First-principles data

gaseous TeOBr2⁻, doublet, anion of: dibromooxotellurium by ωB97X-D3(BJ) -> E_ZPE 0.094 eV
gaseous Ru(CO)4, name: tetracarbonylruthenium by ωB97X-D3(BJ) -> E_ZPE 0.898 eV
gaseous TeH(SH)⁻, doublet, anion of: hydrido(sulfanyl)tellurium by ωB97X-D3(BJ) -> E_ZPE 0.375 eV
gaseous InCl(NMe3)⁺, doublet, cation of: chloro(trimethylamine)indium by ωB97X-D3(BJ) -> E_ZPE 3.397 eV
gaseous CHFI⁺, singlet, cation of: fluoroiodomethyl radical by ωB97X-D3(BJ) -> E_ZPE 0.491 eV
gaseous PtOCl⁺, triplet, cation of: chlorooxoplatinum by ωB97X-D3(BJ) -> E_ZPE 0.093 eV
gaseous GeF4(PH3), name: tetrafluoro(phosphine)germanium by ωB97X-D3(BJ) -> E_ZPE 1.007 eV
gaseous GaMe(NH2)2, name: diamido(methyl)gallium by ωB97X-D3(BJ) -> E_ZPE 2.347 eV
gaseous RhHF2, name: difluorohydridorhodium by ωB97X-D3(BJ) -> E_ZPE 0.284 eV
gaseous AlCl2(NH2)⁻, doublet, anion of: amidodichloroaluminium by ωB97X-D3(BJ) -> E_ZPE 0.736 eV, lowest harmonic frequency 73 cm^-1, highest vibrational frequency in the harmonic approximation 3665 cm^-1
gaseous VF⁺, quartet, cation of: vanadium monofluoride by ωB97X-D3(BJ) -> E_ZPE 0.049 eV, harmonic frequency 791 cm^-1
gaseous SiBrI⁺, doublet, cation of: bromoiodosilylene by ωB97X-D3(BJ) -> E_ZPE 0.064 eV
gaseous AlMeCl2⁻, doublet, anion of: dichloro(methyl)aluminium by ωB97X-D3(BJ) -> E_ZPE 1.031 eV, lowest harmonic frequency 120 cm^-1, highest vibrational frequency in the harmonic approximation 3111 cm^-1
gaseous ZnMe(NiPr2)⁺, doublet, cation of: (diisopropylamido)(methyl)zinc by ωB97X-D3(BJ) -> E_ZPE 6.282 eV
gaseous CoCp(C2H4)⁺, quartet, cation of: (cyclopentadienyl)(ethylene)cobalt by ωB97X-D3(BJ) -> E_ZPE 3.761 eV
gaseous Zr(OMe), name: methoxozirconium by ωB97X-D3(BJ) -> E_ZPE 1.129 eV, lowest harmonic frequency 129 cm^-1, highest vibrational frequency in the harmonic approximation 3134 cm^-1
gaseous In(NH2)3, name: triamidoindium by ωB97X-D3(BJ) -> E_ZPE 2.036 eV
gaseous Si(NMe2)3(OiPr)⁺, doublet, cation of: tris(dimethylamino)(isopropoxy)silane by ωB97X-D3(BJ) -> E_ZPE 9.531 eV
gaseous SiCp, name: (cyclopentadienyl)silicon by ωB97X-D3(BJ) -> E_ZPE 2.273 eV
gaseous CuHCl⁻, singlet, anion of: chlorohydridocopper by ωB97X-D3(BJ) -> E_ZPE 0.182 eV
gaseous Al(CF3)Cl2⁺, doublet, cation of: dichloro(trifluoromethyl)aluminium by ωB97X-D3(BJ) -> E_ZPE 0.472 eV, lowest harmonic frequency 21 cm^-1, highest vibrational frequency in the harmonic approximation 1381 cm^-1
gaseous BBr2(SH), name: dibromo(sulfanyl)borane by ωB97X-D3(BJ) -> E_ZPE 0.431 eV, lowest harmonic frequency 162 cm^-1, highest vibrational frequency in the harmonic approximation 2756 cm^-1
gaseous CrO2Cl⁻, triplet, anion of: chlorodioxochromium by ωB97X-D3(BJ) -> E_ZPE 0.188 eV
gaseous ReO3Cl⁺, doublet, cation of: chlorotrioxorhenium by ωB97X-D3(BJ) -> E_ZPE 0.283 eV, lowest harmonic frequency 174 cm^-1, highest vibrational frequency in the harmonic approximation 1124 cm^-1